DFT results

formula	symmetry	system	theory	result
Ca3N2	P-3m1	+1.2% biaxial strain in the (10-10) plane	HSE06	wavenumber of the lowest-lying optical phonon at the Brillouin zone centre (negative if imaginary) 121.5 cm⁻¹
Ta₃NbCo₄Ge₄ (tantalum niobium cobalt germanide)	#215	[110] axis strained by +1%, remaining dimensions unchanged	HSE12	wavenumber of the lowest-lying optical phonon at the Brillouin zone centre (negative if imaginary) 118.7 cm⁻¹
BaRh₃B₂ (barium rhodium boride)	#191	(0001)-plane biaxial strain: +2%, cell clamped out of plane	r2SCAN	wavenumber of the lowest-lying optical phonon at the Brillouin zone centre (negative if imaginary) 77.97 cm⁻¹
Ti-Zn-Ga compound Ti₃Zn₂Ga	#123	(001) in-plane biaxial strain of -0.75%	PBEsol	wavenumber of the lowest-lying optical phonon at the Brillouin zone centre (negative if imaginary) 107.3 cm⁻¹
PdNi₃Si₄ (palladium nickel silicide)	#38	-	SevenNet-0 (machine-learned potential)	wavenumber of the lowest-lying optical phonon at the Brillouin zone centre (negative if imaginary) 83.05 cm⁻¹
CaMg3Se4	Cm	-	PBEsol	wavenumber of the lowest-lying optical phonon at the Brillouin zone centre (negative if imaginary) 39.74 cm⁻¹; ε∞ (isotropic average) 4.641; n_avg (long-wavelength limit, mean over directions) 2.154
MgI₂ (magnesium iodide)	#186	-	rev-vdW-DF2	wavenumber of the lowest-lying optical phonon at the Brillouin zone centre (negative if imaginary) 18.28 cm⁻¹; lattice thermal conductivity at room temperature, averaged over x, y and z 2.447 W/(m K); in-plane (⊥ c) lattice thermal conductivity at room temperature 3.402 W/(m K); mean κ_lat of the monoisotopic crystal at room temperature 2.449 W/(m K)
Mg1 Se2 Te2 Zn3	#6	-	HSE06	wavenumber of the lowest-lying optical phonon at the Brillouin zone centre (negative if imaginary) 45.82 cm⁻¹